DFT results

With r²SCAN, we obtain for C in Fd-3m (in compression along [100], other stresses relaxed) a length of the most stretched C–C bond at 0% compressive strain of 1.541 Å, a length of the most stretched C–C bond at 0.8% compressive strain of 1.538 Å, a length of the most stretched C–C bond at 2% compressive strain of 1.533 Å, a length of the most stretched C–C bond at 4% compressive strain of 1.526 Å, a length of the most stretched C–C bond at 6% compressive strain of 1.519 Å and a length of the most stretched C–C bond at 8% compressive strain of 1.514 Å.